compound	case	method	remark	result
SiO2 on Si0.5Ge0.5(001) strained to Si	model's 3 Si atoms bonded to two Si, one Ge and one O in the Si0.5Ge0.5 in a stack	PBEsol on HSE06 geometries	atoms' shifts narrowly missed their lab check; one small model of the interface; the alloy is an ordered stand-in; the frozen core made Si's shifts 12% too large in test molecules	mean initial-state Si 2p core-level shift (CLS), referenced to the average BE inside the Si0.5Ge0.5 0.30 eV; minimum initial-state Si 2p core-level shift relative to the mean line inside the Si0.5Ge0.5 0.04 eV; highest initial-state contribution to the Si 2p XPS shift from the mean line inside the Si0.5Ge0.5 0.56 eV
model of the nitrided Si(001)–SiO2 interface	model's 3 Si atoms bonded to two N and two O in the amorphous SiO2 in a stack	PBEsol on HSE06 geometries	atoms' shifts narrowly missed their lab check; one small model of the interface; the frozen core made Si's shifts 12% too large in test molecules; includes this model's interface dipole	site-averaged Si 2p XPS binding energy shift from the mean peak position inside the Si (initial-state approximation) 1.62 eV; minimum initial-state Si 2p core-level shift relative to the mean line inside the Si 1.43 eV; highest initial-state Si 2p XPS chemical shift from the mean peak position inside the silicon 1.89 eV
Al-incorporated HfO2/SiO2 on Si(001)	model's 2 Si atoms bonded to three Si and one H in the Si in a stack	PBEsol on HSE06 geometries	atoms' shifts narrowly missed their lab check; one small model of the interface; the frozen core made Si's shifts 12% too large in test molecules	site-averaged Si 2p XPS binding energy shift from the mean peak position inside the Si (initial-state approximation) -0.32 eV; minimum initial-state Si 2p core-level shift relative to the mean line inside the Si -0.32 eV; highest initial-state Si 2p XPS chemical shift from the mean peak position inside the silicon -0.32 eV
nitrided SiO2 on the 4H-SiC{0001} faces	model's 10 Si atoms bonded to three C and one N in the 4H-SiC in a stack	PBEsol on HSE06 geometries	atoms' shifts narrowly missed their lab check; one small model of the interface; the frozen core made Si's shifts 12% too large in test molecules	mean initial-state Si 2p binding-energy shift (relative to the mean line inside the 4H-SiC) 0.36 eV; lowest initial-state Si 2p binding-energy shift (relative to the mean line inside the 4H-SiC) 0.08 eV; highest initial-state Si 2p binding-energy shift (relative to the mean line inside the 4H-SiC) 0.78 eV